Calculations on CuMnRbTe2 in I-4m2 (-1.2% strain applied along the [001] axis) with HSE12s yield a theoretical E_gap of 2.03 eV.
Calculations on CrFe2Mn in Fm-3m with DFT-r2SCAN (remark: doubtful) yield a bulk modulus K of 96 GPa.